Calculated properties

formula; symmetry; case; method; remark; result
Ag4Pd3(100) surface; Immm; 5.6 Å thick; WC; doubtful; D(E) averaged from about 0.2 eV below to about 0.2 eV above EF 0.613 states/eV per atom
Cl6HgIr; C2; sheet, thickness of 2 layers; rev-vdW-DF2; doubtful: the average over energy may be far from the value at the Fermi level itself, and can even change the other way; D(E) averaged from about 0.2 eV below to about 0.2 eV above EF 0.871 states/eV per atom
Al3Y4Zn; P4/mmm; -; LDA; -; D(E) averaged from about 0.2 eV below to about 0.2 eV above EF 0.500 states/eV per atom
La3N6Ti2(101) surface; I4/mmm; 7.7 Å thick; LDA; -; D(E) averaged from about 0.2 eV below to about 0.2 eV above EF 0.291 states/eV per atom
In2TaTi3; P-3m1; -; r²SCAN+SOC; -; D(E) averaged from about 0.2 eV below to about 0.2 eV above EF 0.713 states/eV per atom
BaCaLa(100) surface; P4/nmm; 3.9 Å thick; HSE06; doubtful: a label or description may not fit the structure that was computed; D(E) averaged from about 0.2 eV below to about 0.2 eV above EF 1.391 states/eV per atom
Al2B2Co3(100) surface; Cmmm; 7.3 Å thick; PBEsol; -; "D(E) averaged from about 0.2 eV below to about 0.2 eV above EF 0.723 states/eV per atom; spin polarization ratio near the Fermi energy -16.13 %; highest spin moment of any atom 1.124 Bohr magnetons"
TaAlB; Cmcm; -; PBEsol; -; D(E) averaged from about 0.2 eV below to about 0.2 eV above EF 0.344 states/eV per atom
Ta4ZnGaC2; P-6m2; (11-20) surface, 6.2 Å film; HSE06; -; D(E) averaged from about 0.2 eV below to about 0.2 eV above EF 0.468 states/eV per atom
Au4Si; -; (110) film, with a thickness of about 8 Å; MS-PBEl; doubtful; D(E) averaged from about 0.2 eV below to about 0.2 eV above EF 0.201 states/eV per atom
Au6HfPd2(100) surface; C2/m; 11.7 Å thick; r²SCAN; -; D(E) averaged from about 0.2 eV below to about 0.2 eV above EF 0.427 states/eV per atom
Hf5Zn3(110) surface; P4/mmm; 6.8 Å thick; HSE06; -; D(E) averaged from about 0.2 eV below to about 0.2 eV above EF 0.590 states/eV per atom
CHfNTa(11-20) surface; P3m1; 6.2 Å thick; PBEsol; -; D(E) averaged from about 0.2 eV below to about 0.2 eV above EF 0.544 states/eV per atom
CuIn3La3Pt2; P-62m; -; PBEsol; -; D(E) averaged from about 0.2 eV below to about 0.2 eV above EF 0.618 states/eV per atom
Sc3RhGa3Si2; P-62m; (10-10) surface, 11.3 Å film; r²SCAN; -; D(E) averaged from about 0.2 eV below to about 0.2 eV above EF 0.384 states/eV per atom
Cr3Si4(110) surface; I4/mmm; 6.4 Å thick; PBEsol; -; D(E) averaged from about 0.2 eV below to about 0.2 eV above EF 0.581 states/eV per atom